Calculated properties

Formula  Space group  System  Functional  Result
CrMnTe2  R3m  (11-20) surface, 6.6 Å film  GGA-PBEsol  density of states within about 0.2 eV of the Fermi level 0.498 states/eV per atom; spin polarisation near the Fermi level 86.99 %; largest spin moment on one atom 4.587 μB
ZrTiN2  Pmmn  (010) surface, 8.9 Å film  GGA-PBE  density of states within about 0.2 eV of the Fermi level 0.445 states/eV per atom